Computed values

We ran DFT-HSE06 on the Li(Al)–B(Al) pair in wurtzite aluminum nitride (charge -1, spin 1/2, about C1 symmetry, nucleus: Al with 4 N at 1.88 to 1.93 Å, 4.31 Å from the atom with the most spin) (remark: the isotropic part lacks core polarization) and found that its isotropic ²⁷Al HFCC is 8.93 MHz and its b(²⁷Al) = (A∥ − A_iso)/2 is 2.71 MHz.
We ran DFT-HSE06 on the Zr(Al)–Ga(Al) pair in α-alumina (charge 0, spin 1/2, about C1 symmetry, nucleus: Al with 6 O at 1.82 to 1.98 Å, 3.64 Å from the atom with the most spin) (remark: this charge is never the stable one; the isotropic part lacks core polarization) and found that its isotropic ²⁷Al HFCC is 16.0 MHz and its b(²⁷Al) = (A∥ − A_iso)/2 is 0.91 MHz.